- aqueous cleavage of the Si-C bond of Si(CH2SiH3)(OH)2-CH2SiH3 (a cluster model of SiC or SiCO) by water (helped by H2PO4⁻), reactants plus 3 explicit H2O, etchant conc. 1 M, dissociative mechanism: r²SCAN-D4/SMD//B3LYP-D4 (remark: this method missed its lab check; no saddle was found, so a constrained structure stands in for it) Gibbs energy of the second transition state relative to the separated reactants (Si-O forms and 3 H transfers, 25 °C) 98.4 kJ/mol
- water-induced Si–O bond scission in aqueous SiF3-OSiH3 (a molecular model of SiO2), 3 additional explicit water molecules, pure water, associative mechanism: ωB97M-V/C-PCM//B3LYP-D4 (remark: this method missed its lab check; in ωB97M-V/SMD it lies below a neighboring minimum, so is no barrier from that side) Gibbs energy of the second transition state relative to the separated reactants (H transfer, 25 °C) 19.5 kJ/mol
- aqueous-phase reaction of H2O with SiH(OH)2-SiH3 (Si cluster model) that breaks the Si-Si bond, +3 explicit H2O, pure H2O, direct, no adduct: ωB97M-V/C-PCM//B3LYP-D4 (remark: this method missed its lab check; in ωB97M-V/SMD it lies below a neighboring minimum, so is no barrier from that side) Gibbs energy of the second transition state relative to the separated reactants (2 H transfers, 25 °C) 71.0 kJ/mol
- water-induced Ge–Si bond scission in aqueous Ge(OH)2F-SiH3 (a molecular model of SiGe), 3 additional explicit water molecules, pure water, associative mechanism: LC-ωPBE-D3(BJ)/SMD//B3LYP-D4 (remark: this method missed its lab check; in ωB97M-V/SMD it lies below a neighboring minimum, so is no barrier from that side) Gibbs energy of the second transition state relative to the separated reactants (Ge-Si breaks, 25 °C) 187.4 kJ/mol